First-principles data

Formula  Space group  Functional  Result  measured
HgTl<sub>2</sub>SiTe<sub>4</sub>  C222  HSE  calculated energy band gap 0.63 eV  -
LiAlC<sub>2</sub>N<sub>4</sub>  C2/m  GGA-PBEsol  calculated density 2.43 g/cm³  -
ordered Hf<sub>0.5</sub>Zr<sub>0.5</sub>Pt  Amm2  r²SCAN  magnetic moment 0.00 Bohr magnetons per atom  -
O3-TiNaO<sub>2</sub>  -  r2SCAN+U  V/N 11.0 Å³ per atom  -
Be<sub>4</sub>FeNb  Cmmm  r²SCAN  calculated density 5.05 g/cm³; E<sub>compound</sub> − E<sub>competing</sub> phases 91 meV per atom; E<sub>coh</sub> 4.53 eV/atom; D(E<sub>F</sub>) 0.37 per eV per atom  -
MoNICl<sub>2</sub>  P-1  an optimally tuned hybrid (PBE-based)  tuned SR EXX fraction 33.2 %; WF spread Ω for the orbital used to tune the hybrid 2.37 Å²  -
Zn4CsAsP2  P4/mmm  HSE  formation energy -0.39 eV/atom  -
MnSiB  Pmn2<sub>1</sub>  GGA-PBE  magnetic moment 0.00 Bohr magnetons per atom  -
FeCs<sub>2</sub>As<sub>2</sub>  Ibam  r²SCAN  magnetic moment 0.00 Bohr magnetons per atom  -
B2 AgMg  Pm-3m  r²SCAN  calculated density 6.09 g/cm³; E<sub>coh</sub> 2.50 eV/atom; D(E<sub>F</sub>) 0.27 per eV per atom  density 6.089 g/cm³ (beta', single crystal, 150 K)
MgB<sub>2</sub>  I4<sub>1</sub>/amd  r²SCAN  magnetic moment 0.00 Bohr magnetons per atom  -
V<sub>3</sub>N<sub>2</sub>  R-3c  r²SCAN  incompressibility 300 GPa  -
FeYO<sub>2</sub>  R-3m  r2SCAN+U  formation energy -2.63 eV/atom  -
V<sub>3</sub>CrO<sub>6</sub>  Ia-3  r²SCAN  calculated density 4.90 g/cm³; E<sub>compound</sub> − E<sub>competing</sub> phases 21 meV per atom; E<sub>coh</sub> 6.03 eV/atom  -
Mo<sub>5</sub>Cr<sub>3</sub>Li<sub>4</sub>O<sub>16</sub>  Cm  r2SCAN+U  maximum on-site magnetic moment 2.45 Bohr magnetons; magnetization 0.62 T  -
In<sub>4</sub>Au<sub>5</sub>Pt  P3m1  GGA-PBE  calculated density 12.67 g/cm³; E<sub>compound</sub> − E<sub>competing</sub> phases 17 meV per atom; E<sub>coh</sub> 3.22 eV/atom; D(E<sub>F</sub>) 0.32 per eV per atom  -
BiPdCa  Pnma  GGA-PBE  calculated density 7.94 g/cm³; E<sub>compound</sub> − E<sub>competing</sub> phases -83 meV per atom; E<sub>coh</sub> 3.47 eV/atom; D(E<sub>F</sub>) 0.51 per eV per atom  -
HfCdN<sub>2</sub>  P3m1  r2SCAN+rVV10  magnetic moment 0.00 Bohr magnetons per atom  -
PdCaTe  Pnma  GGA-PBE  formation energy -1.05 eV/atom  -
TaNaS<sub>3</sub>  C2/m  r²SCAN  magnetic moment 0.00 Bohr magnetons per atom  -
MnNa<sub>6</sub>Se<sub>4</sub>  P6<sub>3</sub>mc  r2SCAN+rVV10  magnetic moment 0.00 Bohr magnetons per atom  -
Au<sub>3</sub>Cs<sub>3</sub>As<sub>2</sub>  Cmce  r2SCAN+rVV10  V/N 34.0 Å³ per atom  -
RuP<sub>4</sub>  C222<sub>1</sub>  GGA-PBE  calculated density 4.76 g/cm³; E<sub>compound</sub> − E<sub>competing</sub> phases 32 meV per atom; E<sub>coh</sub> 4.58 eV/atom  RuP4 (r (CdP4 type), P21/c): density 4.86 g/cm³ (298 K, X-ray density)
Au<sub>3</sub>K<sub>2</sub>RbSb<sub>2</sub>  R-3m  r2SCAN+rVV10  G-modulus 12.6 GPa; modulus of elasticity 32.2 GPa  -